Computed values

Compound, Symmetry, System, Method, Remark, Result
bare Ir(111), -, "ordered monolayer of the thiol C8H18S (R-SH → RS* + ½ H2, R = octyl), 5.24 molecules per nm², 1 per cell", BEEF-vdW on rev-vdW-DF2 geometries, this kind of calculation missed its lab check; such changes were mostly too negative, change in work function after coating (Δφ) -2.19 eV
the gas-phase dissociative electron attachment e⁻ + FeMe2 → FeMe⁻ + CH3, -, -, B2GP-PLYP-D3(BJ)//ωB97X-D3(BJ), not checked against measurements, thermochemical reaction threshold ΔE(0 K) 1.93 eV
an adlayer of atomic Pt on Si-terminated PtSi(011) (axes b < a < c), -, 1.58 nm² cell, optB88-vdW//rev-vdW-DF2, "not checked against measurements; the surface itself rearranges; at best metastable in rev-vdW-DF2; may be far too high, as forms that rebuild the surface were set aside", "mean formation energy per adsorbate at 12.7 per nm², against Pt(s) -0.12 eV"
ferroelectric orthorhombic hafnia, -, "interstitial O, charge -1, spin 1/2, about C1 symmetry, nucleus: Hf with 8 O at 2.06 to 2.49 Å, 2.1 Å from the atom with the most spin", PBEsol on HSE06 geometries, this charge is never the stable one; the electron may be partly the host's own; the isotropic part lacks core polarization, isotropic hyperfine coupling constant of ¹⁷⁷Hf -19.9 MHz; axial hyperfine constant b of hafnium-177 with A∥ = a + 2b 0.97 MHz
reaction CH2CC* + O* → CHCC* + OH* on the Mo(321) surface, -, -, harmonic transition-state theory on r2SCAN+rVV10//rev-vdW-DF2, the same calculation in rev-vdW-DF2 missed its lab check on barriers, "log₁₀(k1/s⁻¹), forward step, per site with θ = 1 for each adsorbed reactant, T = 200 °C -2.5; log₁₀(k1/s⁻¹), forward step, per site with θ = 1 for each adsorbed reactant, T = 300 °C 0.2; log₁₀(k1/s⁻¹), forward step, per site with θ = 1 for each adsorbed reactant, T = 400 °C 2.1; log10 kb (s⁻¹ per site, unit coverages) at 300 °C 2.0"
a free-standing (110) film of 4 cation layers cut from rutile (P42/mnm) TiO2, -, "2×1 cell, with 1 H2O taken up on each face per 38 Å² cell", one-shot HSE06 on r2SCAN+rVV10 orbitals and geometries, not checked against measurements; sensitive to the arrangement of H; the k-mesh can miss a band edge, IP (average of both sides) 7.28 eV
rutile TiO2 with 2 Y for Ti and 1 O vacancy in 8 formula units, -, "lowest arrangement found, (110) film at -2% biaxial strain, space group P1, the ideal rutile cell's axes a ≤ b", r2SCAN+rVV10, "not checked against measurements; for one orientation of the dopants; the cell is polar, so this may be a frozen ferroelectric's response; undoped rutile TiO2 comes out much too soft; includes local shifts around the defects", P_ionic from formal oxidation states 9.3 μC cm⁻²
otherwise H-covered Si(001)-2×1, -, "band of the symmetric Si-H stretch of SiH3 bonded to Ge (one mode per cell) at the reacting site after the step SiH3CH3(g) → SiH3* + CH3* (at the two atoms of one dimer (bare Ge and bare Ge)), 2.4 nm² cell", rev-vdW-DF2, not checked against measurements; the product may have lower forms, infrared band strength per cell for out-of-plane polarisation 29 km/mol
"Cl-doped amorphous In-Ga-O (one Cl_O, In:Ga = 1:1)", -, "site: O, original coordination: 2 Ga (1.84, 1.86 Å) + 1 In (2.08 Å), Fermi level: CBM, reference states: ½Cl2 and ½O2", DD-PBE0, a learned potential made the glass; not checked against measurements; one site in one model; includes a lasting rearrangement of the glass, "defect formation energy, q = +1 2.24 eV"
balanced reaction Ru(PF3)5(g) + 15 HCOOH(g) ⟶ Ru(s) + 15 HF(g) + 5 PH3(g) + 15 CO2(g), -, -, r2SCAN+rVV10//rev-vdW-DF2, "this method missed its lab check, putting depositions too far uphill", "ΔE_elec of reaction 11.57 eV; thermodynamic driving force as ΔG of reaction at 200 °C, each gas at 1 bar -2.58 eV; thermodynamic driving force as ΔG of reaction at 300 °C, each gas at 1 bar -5.12 eV; thermodynamic driving force as ΔG of reaction at 400 °C, each gas at 1 bar -7.68 eV"
gaseous GeF2I2⁻, -, "doublet, anion of: difluorodiiodogermane", ωB97X-D3(BJ), -, zero-point energy EZP 0.141 eV; harmonic wavenumber of the lowest-frequency vibration 47 1/cm; highest harmonic vibrational frequency 636 1/cm
gaseous CoMe(CO), -, name: carbonyl(methyl)cobalt, ωB97M-V//ωB97X-D3(BJ), spin-contaminated, Co 3d component of the MO hosting the attached electron after geometry relaxation of the anion 62 %; Co 4s component of the MO hosting the attached electron after geometry relaxation of the anion 35 %; rms radius of the added electron's orbital at the anion equilibrium geometry 1.4 angstrom
N adatom on a bare GaN(10-10) slab, -, "coverage 1.01 per nm², reacted: N2 (with N from the surface, unbound)", HSE06-D3//r2SCAN+rVV10, not checked against measurements; other products may be lower, "ΔE_ads, reactive, from the gas phase (exothermic < 0) -3.39 eV"
gas-phase reaction of In(O2CH) with a free electron to produce In and the O2CH⁻ anion, -, -, r2SCAN-D4//ωB97X-D3(BJ), not checked against measurements, thermochemical reaction threshold ΔE(0 K) 1.04 eV
methylated amorphous SiO2 with 2.8 × 10¹⁴ Si-CH3/cm² and 1.4 × 10¹⁴ OH/cm² (SiOCH model), -, "inhibitor layer of phenylphosphonic acid (bound by PhPO3H2 + OH* → PC6H6O3* + H2O), supercell area of 1.45 nm²", r2SCAN+rVV10, this method missed its lab check on layers' densities and losses; another form might fill its gaps; one patch of a glass that a learned potential made; the slab may have a lower form; this layer may not form, coverage-dependent reaction energy per added molecule (0 to 0.7 molecules per nm²) -0.61 eV; coverage-dependent reaction energy per added molecule (0.7 to 1.4 molecules per nm²) 0.47 eV
GaAs (gallium(III) arsenide), F-43m, "perfect screw dislocation, Burgers vector 1/2⟨110⟩, line along ⟨110⟩, core structure: shuffle set, in the middle of a six-membered ring, dipole array with cores 20 Å apart", HSE06 on r2SCAN geometries, not checked against measurements, "line energy of the dislocation, sum of core energy and elastic strain energy 0.837 eV/Å"